Calculated properties

Crystal  Symmetry  Case  Theory  Remark  Result
hexagonal MnCoGe  P6₃/mmc, no. 194  uniaxial strain ε = +3% along [112̄0]  SevenNet-0 (machine-learned potential)  -  atomic volume 12.5 Å³ per atom
MgCdSSe  P3m1, no. 156  -  LDA (VWN)  -  calculated VBM–CBM gap 1.19 eV
CaSnTi₂O₆  Amm2, no. 38  -  WC  doubtful  average electron effective mass 1.10 m0
cubic SnO₂  Pa3̄, no. 205  [110], [001] shear strain component = +1.5%  rigid-ion Morse (force field)  -  strain energy per atom 0.951 meV per atom; stress in shear 1.826 GPa
Ge3SeTe2  P3m1  -1.2% biaxial strain in the (0001) plane  HSE06  -  atomic volume 25.8 Å³ per atom
tetragonal PtS  -  (110) biaxial strain, ε = -1.6%  optB86b-vdW  -  softest optical mode frequency at q = 0 (negative if unstable) 103.1 1/cm
TiIrAgGa  F4̄3m, no. 216  -  PBEsol  -  B0 186 GPa
Ca₃PBr₃  Pm3̄m, no. 221  -  SCAN+rVV10  -  directional harmonic mean hole mass ⟨1/mh*⟩⁻¹ 0.446 m0
Al3P2As  Imm2  -1.6% biaxial strain in the (001) plane  PET-OMAD-S (machine-learned potential)  -  atomic volume 20.9 Å³ per atom
V2Te  P4/nmm  -  r2SCAN+D3(BJ)  without LO-TO splitting  maximum zone-center phonon frequency (no LO-TO splitting) 314 1/cm
AgZnVO₄  I4̄, no. 82  (100) biaxial strain, ε = +1.6%  r²SCAN  -  calculated lowest direct bandgap 2.617 eV
ScAu₂Ga  Fm3̄m, no. 225  -  BEEF-vdW  -  softest optical mode frequency at q = 0 (negative if unstable) 73.29 1/cm